First-principles data

Task: estimate the GGA-PBEsol result for the band of the antisymmetric N-C stretch of CH3 bonded to N (mixed with the rock of CH3 bonded to N; one mode per cell) at the reacting site before the step O-H* + (O)2Hf(C5H5)(NMe2)* → (O)3Hf(C5H5)* + HNMe2 (earlier: HfCp(NMe2)3 binds at O-H and loses NMe2 as HNMe2, then the grafted group loses NMe2 as HNMe2 to another O-H) on amorphous SiO₂ with 4.1 OH/nm² (1.5 nm² per periodic cell) (remark: such values missed their lab check in r2SCAN+rVV10; one small patch, and a learned potential made the glass).
Answer: harmonic frequency 1163 cm^-1

Task: estimate the r2SCAN+rVV10 result for the band of the Mo-C stretch of CH bonded to two C and Mo (mixed with the symmetric Mo-C stretch of CH bonded to two C and two Mo; one mode per cell) at the reacting site after the step C5H5* → C5H4* + H* (earlier: Cp is adsorbed alone) on adsorbate-free Mo(110) (1.1 nm² per periodic cell) (remark: such values missed their lab check in r2SCAN+rVV10; the product may have lower forms).
Answer: harmonic frequency 341 cm^-1 and harmonic freq. (deuterated, H → D) 327 cm^-1

Task: estimate the r2SCAN+rVV10 result for the band of the umbrella of CH3 bonded to Si (3 modes per cell) at the reacting site after the step SiMe3(NMe2) → SiMe3* + NMe2* on adsorbate-free Ag(111) (1.2 nm² per periodic cell) (remark: such values missed their lab check in r2SCAN+rVV10; the product may have lower forms).
Answer: intensity-weighted band centre (harmonic) 1256 cm^-1 and harmonic freq. (deuterated, H → D) 978 cm^-1

Task: estimate the GGA-PBEsol result for Si_Ge–B_Ge in germanium (Ge) (at the measured lattice, charge -1, C3v symmetry, local vibrational mode: the 2nd highest of 4, 2-fold degenerate).
Answer: harmonic wavenumber for a supercell of 64 lattice sites with single-k-point sampling 536 cm^-1

Task: estimate the rev-vdW-DF2 result for the band of the scissor of NH2 bonded to Si (one mode per cell) at the reacting site after the step N-HfCl2(NH2)* + NH3 → N-HfCl(NH2)2* + HCl (earlier: HfCl4 binds at N-H and loses Cl as HCl, then NH3 replaces the grafted group's Cl with NH2, releasing HCl) on β-Si₃N₄(0001) covered with NH₂ (6.0 nm⁻²) and NH (6.0 nm⁻²) (1.5 nm² per periodic cell) (remark: such values missed their lab check in r2SCAN+rVV10; the product may have lower forms).
Answer: harmonic frequency 1557 cm^-1

Task: estimate the GGA-PBEsol result for the band of the Si-Ge stretch of GeH3 bonded to Si (mixed with the motion of the slab's own bonds; 2 modes per cell) at the reacting site after the step Ge2H6(g) → GeH3* + GeH3* (at an adatom and the nearest rest atom (bare Si and bare Si)) on clean silicon (111)-2×2 with adatoms (1.5 nm² per periodic cell) (remark: the product may have lower forms; less sure, as it couples to atoms that were held).
Answer: intensity-weighted band centre (harmonic) 427 cm^-1

Task: estimate the r2SCAN+rVV10 result for the band of the wag of CH2 bonded to C and N (mixed with the umbrella of CH3 bonded to C; 2 modes per cell) at the reacting site before the step O-H* + O-SiH2(NEt2)* → (O)2SiH2* + HNEt2 (earlier: SiH2(NEt2)2 binds at O-H and loses NEt2 as HNEt2) on amorphous InGaZnO₄ with 6.9 OH/nm² (1.2 nm² per periodic cell) (remark: such values missed their lab check in r2SCAN+rVV10; one small patch, and a learned potential made the glass).
Answer: intensity-weighted band centre (harmonic) 1397 cm^-1 and harmonic freq. (deuterated, H → D) 1215 cm^-1

Q: What does r²SCAN give for a vacancy of As next to interstitial H in zinc-blende GaAs [F-43m] (charge +2, C3v symmetry, local vibrational mode: the 2nd highest of 2, a bend or wag of H across its bond to Ga, 2-fold degenerate)?
A: The harmonic vibrational frequency is 522 cm^-1, the harmonic wavenumber for a supercell of 64 lattice sites with single-k-point sampling is 534 cm^-1 and the wavenumber ν̃ in the harmonic approximation for ²H on the defect's H site is 376 cm^-1.

Task: estimate the r²SCAN result for V_N–S_N in gallium nitride (GaN) (charge 0, Cs symmetry, local vibrational mode: the 3rd highest of 3, in a phonon gap) (remark: its lab check passed, but had no case like this; the structure may be metastable in r2SCAN).
Answer: harmonic vibrational frequency 354 cm^-1

Task: estimate the rev-vdW-DF2 result for the band of the antisymmetric C-H stretch of CH3 bonded to Al and Ru (one mode per cell) at the reacting site after the step AlMe3 → AlMe2* + Me* on bare Ru(0001) (1.0 nm² cell) (remark: such values missed their lab check in r2SCAN+rVV10; the product may have lower forms).
Answer: harmonic frequency 2953 cm^-1

Q: What does rev-vdW-DF2 give for the band of the bend of CH bonded to two C and Hf (mixed with the C-C stretch of CH bonded to two C and Hf; the 4th highest in wavenumber of 6 such; 4 modes per cell) at the reacting site after the step O-H* + HfCp2Cl2 → O-Hf(C5H5)2Cl* + HCl on hydroxylated m-HfO₂(1̄11) surface (OH coverage: 2.3 nm⁻² terminal, 2.3 nm⁻² bridging) (1.3 nm² per periodic cell) (remark: such values missed their lab check in r2SCAN+rVV10; the product may have lower forms)?
A: The intensity-weighted band centre (harmonic) is 1011 cm^-1.

Q: What does RPBE at r2SCAN's lattice give for the point defect Be_Ga in gallium phosphide (GaP) (charge -1, Td symmetry, local vibrational mode: the highest of 3, 3-fold degenerate)?
A: The harmonic wavenumber for a supercell of 64 lattice sites with single-k-point sampling is 525 cm^-1.

Task: estimate the HSE result for V_S–C_S in 2H-tungsten disulfide [P6₃/mmc, #194] (2H polytype, at the measured lattice, charge 0, C3v symmetry, local vibrational mode: the 2nd highest of 2).
Answer: harmonic vibrational frequency 562 cm^-1

Q: What does RPBE at r2SCAN's lattice give for a vacancy of C next to interstitial H in C [Fd-3m] (charge -2, Cs symmetry, local vibrational mode: the 2nd highest of 2, a bend or wag of H across its bond to C) (remark: may depend on the cell's size and k-points)?
A: The harmonic vibrational frequency is 1420 cm^-1.

Q: What does r2SCAN+rVV10 give for the band of the O-H stretch of hydrogen-bonded OH bonded to two Al and Ti (the higher in wavenumber of 2 such; one mode per cell) at the reacting site after the step O-SiMe3* + TiCl4 → O-TiCl3* + SiMe3Cl (earlier: SiMe3(NMe2) binds at O-H and loses NMe2 as HNMe2) on α-Al₂O₃(0001) (hydroxylated, bridging OH: 15.3 nm⁻²) (1.4 nm² per periodic cell) (remark: such values missed their lab check in r2SCAN+rVV10; the product may have lower forms)?
A: The harmonic frequency is 3511 cm^-1 and the harmonic freq. (deuterated, H → D) is 2558 cm^-1.

Q: What does PBEsol at r2SCAN's lattice give for Nᵢ–Si_Al in aluminum nitride (AlN) (charge 0, Cs symmetry, local vibrational mode: the 2nd highest of 2) (remark: may lie within the host's longitudinal optical band)?
A: The harmonic vibrational frequency is 891 cm^-1.